We ran r2SCAN+U on CrCaF₆ (No. 148) and found that its highest magnetic moment on any atom is 1.64 μB, its μ_0M is 0.20 T and its energy of the lowest non-ferromagnetic order relative to the ferromagnetic state is 0.0 meV per magnetic atom.
When Cu₂Li₉O₂F₇ (No. 139) is calculated with r2SCAN+rVV10, the magnetic moment is 0.0 μB per atom.